Simulation summary

Task: estimate the r²SCAN+D3(BJ)+SOC result for the (110) surface of Hf4CN3 (P4/mmm) (9.1 Å film).
Answer: electron work function 2.3 eV

Q: What does optB88-vdW give for a (11-20)-oriented FeCoNi2 surface (#164) (3.7-Å-thick slab)?
A: The electron work function is 4.3 eV.

Q: What does r2SCAN meta-GGA give for a (11-20)-oriented BaAgZn2 surface (#166) (4.5-Å-thick slab)?
A: The electron work function is 2.9 eV.

Q: What does r2SCAN meta-GGA give for a (0 0 1)-oriented Ti2Sn surface (#63) (6.6-Å-thick slab)?
A: The electron work function is 4.2 eV.

Q: What does DFT (PBEsol) give for a (0001)-oriented Ru2Co surface (#164) (18.9-Å-thick slab)?
A: The electron work function is 5.3 eV.

Q: What does DFT-LDA give for a (1 0 0)-oriented SnGeSSe surface (#59) (6.0-Å-thick slab) (remark: doubtful)?
A: The electron work function is 4.4 eV.

Q: What does AM05 give for a film with its surfaces parallel to the (101) planes of Cu2Al5 (thickness: approx. 8 Å)?
A: The electron work function is 3.8 eV.

Task: estimate the rMS-RPBEl result for a (0 1 0)-oriented TaWMo2 surface (#71) (4.5-Å-thick slab).
Answer: electron work function 4.4 eV

Task: estimate the vdW-DF-cx result for a film with its surfaces parallel to the (100) planes of W2RuNi (film thickness ca. 8 Å, Miller indices {110} in the underlying tetragonal lattice, Ir substitution at the outermost Ni positions).
Answer: electron work function 4.5 eV

Task: estimate the r2SCAN meta-GGA result for the (001) surface of Bi5Se8 (F-43m) (11.9 Å film).
Answer: electron work function 5.4 eV

Q: What does optB88-vdW give for the (110) surface of Pd4SiP (I41/amd) (8.0 Å film)?
A: The electron work function is 4.9 eV.

Task: estimate the HSE06 hybrid DFT result for a (1 1 0)-oriented ScZr3Cu4 surface (#123) (4.5-Å-thick slab).
Answer: electron work function 3.4 eV

Task: estimate the HSEsol result for a (1 1 0)-oriented Ti5Mo surface (#2) (10.5-Å-thick slab).
Answer: electron work function 4.0 eV

Q: What does rVV10 give for a sheet of HfTa2Se6 (C2/m) (2 layers)?
A: The electron work function is 5.0 eV.

Task: estimate the DFT-LDA result for a (11-20) film of TiAuAl (about 9 Å thick, with Cd for the outermost Al).
Answer: electron work function 5.0 eV

Q: What does DFT (PBEsol) give for a film with its surfaces parallel to the (110) planes of YScIrZn (thickness ~10 Å, Lu replacing the outermost Sc atoms)?
A: The electron work function is 3.4 eV.

Task: estimate the HSE12 result for a (1 0 0)-oriented Cr8N surface (#136) (8.2-Å-thick slab).
Answer: electron work function 4.7 eV

Q: What does DFT (PBEsol) give for the (010) surface of Y2CoSi2 (C2/m) (6.1 Å film)?
A: The electron work function is 3.7 eV.

Task: estimate the r2SCAN meta-GGA result for a (1 1 0)-oriented Mg2Y3Au2AgIn surface (#38) (3.8-Å-thick slab).
Answer: electron work function 3.2 eV

Task: estimate the r2SCAN meta-GGA result for a (1 0 1)-oriented Y3Ge2 surface (#127) (5.5-Å-thick slab).
Answer: electron work function 3.2 eV

Task: estimate the HSE06 hybrid DFT result for the (110) surface of Ba2SrMg (P4mm) (15.0 Å film).
Answer: electron work function 2.5 eV

Task: estimate the r²SCAN+D4 result for a (10-10)-oriented YbCuBi surface (#186) (15.9-Å-thick slab).
Answer: electron work function 4.1 eV

Task: estimate the DFT (PBEsol) result for the (101) surface of Zr5Mo (P4/mmm) (6.4 Å film).
Answer: electron work function 3.5 eV

Q: What does DFT (PBEsol) give for the (001) surface of Ir5Rh4 (Immm) (11.4 Å film)?
A: The electron work function is 5.6 eV.

Task: estimate the r2SCAN meta-GGA result for the (10-10) surface of Sc3RhPd2Ga3 (P-62m) (12.6 Å film).
Answer: electron work function 3.9 eV

Q: What does r2SCAN meta-GGA give for a (0 1 0)-oriented MnFe5Co2 surface (#35) (3.9-Å-thick slab) (remark: doubtful)?
A: The electron work function is 4.7 eV.

Task: estimate the BEEF-vdW result for a (0 1 0)-oriented TiIn2 surface (#65) (13.1-Å-thick slab).
Answer: electron work function 4.1 eV

Task: estimate the HSE06 hybrid DFT result for the (100) surface of Ag4Al5 (I4/mmm) (17.1 Å film).
Answer: electron work function 4.2 eV

Q: What does HSE06 hybrid DFT give for a (10-11)-oriented Pd2NiSn4 surface (#166) (14.4-Å-thick slab)?
A: The electron work function is 4.4 eV.

Task: estimate the r2SCAN meta-GGA result for a (11-20)-oriented In5Te2SeS2 surface (#166) (6.2-Å-thick slab).
Answer: electron work function 4.7 eV

Q: What does DFT (PBEsol) give for a (1 0 0)-oriented Tm2Ni2Al surface (#71) (4.1-Å-thick slab)?
A: The electron work function is 3.2 eV.

Task: estimate the HSE12s result for the (001) surface of Zr4NbC4 (I4/m) (9.3 Å film).
Answer: electron work function 3.4 eV